1. 2H-WSe2, Ru_W: r²SCAN+rVV10 with HSE06 band edges (remark: less sure for a partly filled d or f shell; a charge may not be stable) (2+/1+) charge transition level above the VBM 0.13 eV, (2+/1+) charge transition level below the CBM 1.37 eV
2. gas-phase ion-pair formation e⁻ + Se(OH)(OEt) → Se(OEt)⁺ + OH⁻ + e⁻: B2GP-PLYP-D3(BJ)//ωB97X-D3(BJ) (remark: not checked against measurements) reaction threshold energy from thermochemistry at 0 K 9.54 eV
3. *AlCl4 → *AlCl3 + *Cl on the Al/Rh-terminated RhAl(110) facet: harmonic transition-state theory on r²SCAN+rVV10//rev-vdW-DF2 (remark: the same calculation in rev-vdW-DF2 missed its lab check on barriers) log10 of the forward rate coefficient in s⁻¹ at 200 °C 6.7, log10 of the forward rate coefficient in s⁻¹ at 300 °C 7.7, log10 of the forward rate coefficient in s⁻¹ at 400 °C 8.4, log10 of the reverse rate constant in s⁻¹ at 300 °C, per site at unit coverages 3.7
4. amorphous HfO2 on amorphous InGaZnO4, O atom (bonded to 3 In at 2.08 to 2.29 Å; 2.6 Å from the defect's centre; 4.2 Å into the amorphous InGaZnO4 from the interface) at an O vacancy (charge 0; 5.2 Å into the amorphous InGaZnO4 from the interface) in a stack: HSE06 (remark: one small model of the interface) IAO partial charge on O in the ground state -0.84 e
5. Nb2N (space group P-31m): r2SCAN a 5.302 Å, lattice parameter c 4.974 Å [experiment: a = 5.267, c = 4.988 Å (β)]
6. the aqueous equilibrium [Cd(OH)(H2O)5]⁺ ⇌ [Cd(OH)2(H2O)3] + H2O + H⁺: DLPNO-CCSD(T)/CBS//B3LYP-D4 plus ωB97M-V/SMD solvation with no outer waters and a literature proton hydration energy (remark: the same calculation in ωB97M-V/SMD missed its lab check; the method's mean absolute error on like measurements is 4.4 log units) pKa (25 °C) 10.4
7. amorphous InGaZnO4 (cooled at 3 K/ps), In atom (bonded to 5 O; 3.08 Å from the defect) at an O vacancy (charge +2; the missing O was bonded to 1 In, 2 Ga and 1 Zn; nearest metals In at 2.2 Å, Zn at 2.4 Å, Ga at 2.5 Å, Ga at 2.8 Å and In at 3.1 Å): r2SCAN (remark: not checked against measurements; a learned potential made the glass; without the cell's charged background, about 0.2 eV higher per unit of positive charge; with the core hole its sign may differ) In 1s binding energy shift without final-state effects, relative to the In average in the defect-free film 0.12 eV, initial-state ΔBE(In 1s) vs. the same atom without the defect 0.22 eV
8. gaseous SiBrI2⁺, cation of: bromodiiodosilyl radical: ωB97M-V//ωB97X-D3(BJ) lowest-energy spin multiplicity 1
9. the gas-phase dissociative ionization e⁻ + SFCl → SF⁺ + Cl + 2 e⁻: ωB97M-V//ωB97X-D3(BJ) (remark: not checked against measurements) reaction threshold energy from thermochemistry at 0 K 13.00 eV
10. h-BN-like GaN with 33.3% Y substitution on the cation sublattice, layers constrained to be planar, clamped to the wurtzite phase's (0001) plane at -2% biaxial strain, one quasi-random Ga32Y16N48 cell: r2SCAN (remark: not checked against measurements) lattice constant a 3.337 Å, lattice constant c 5.710 Å
11. the gas-phase dissociation ZnEt(OEt)⁺ → Zn(OEt) + C2H5⁺: ωB97M-V//ωB97X-D3(BJ) (remark: not checked against measurements) fragmentation energy at 0 K 2.18 eV
12. isolated neutral H–Rh atom pair, lowest electronic state found, relative to the separate atoms: scalar-relativistic CCSD(T) (remark: not checked against measurements) potential energy of interaction with the atoms 0.25 Å apart 591.6 eV, potential energy of interaction with the atoms 0.3 Å apart 407.0 eV, potential energy of interaction with the atoms 0.35 Å apart 286.9 eV, potential energy of interaction with the atoms 0.4 Å apart 204.4 eV, potential energy of interaction with the atoms 0.45 Å apart 146.7 eV, potential energy of interaction with the atoms 0.5 Å apart 106.1 eV
13. pristine W(110), reaction Hf(NMe2)4 → Hf(NMe2)3* + NMe2* (Hf(NMe2)4 = tetrakis(dimethylamido)hafnium), 1.13 nm² cell: rev-vdW-DF2//r²SCAN+rVV10 (remark: r2SCAN+rVV10 missed its lab check on barriers; a higher saddle may lie on the way) activation barrier relative to the adsorbed state 0.41 eV, transition-state level, with the zero of energy at the separated reactants -3.00 eV
14. aqueous conversion of [Ti(C10H12N2O8)(H2O)] (distorted pentagonal bipyramidal, singlet, ligand bound by 2 amine N and 4 carboxyl O) to [Ti(C10H12N2O8)(H2O)2] (dodecahedral, singlet, ligand bound by 2 amine N and 4 carboxyl O), balanced by liquid water; ligand, in any protonation state: ethylenediaminetetraacetate: r²SCAN-D4/SMD//B3LYP-D4 with no outer waters (remark: not checked against measurements) ΔG°(25 °C) 19.4 kJ mol⁻¹
15. amorphous Al2O3/In3GaZn2O8 bilayer with both layers amorphous, interface 2: r2SCAN (remark: one small model of the interface; the same calculation in HSE06 missed its lab check) ΔEV, EV(a-In3GaZn2O8) − EV(a-Al2O3) 0.52 eV, conduction band minimum of amorphous Al2O3 relative to the conduction band minimum of amorphous In3GaZn2O8 2.67 eV
16. an isolated pair of neutral Ge and Ta atoms, lowest electronic state found, spin-unrestricted: scalar-relativistic ωB97M-V (remark: unlike r2SCAN's) twice the total spin projection (2S_z) at 1 Å 1, twice the total spin projection (2S_z) at 1.6 Å 1, twice the total spin projection (2S_z) at 1.8 Å 1, twice the total spin projection (2S_z) at 2 Å 1, twice the total spin projection (2S_z) at 2.2 Å 1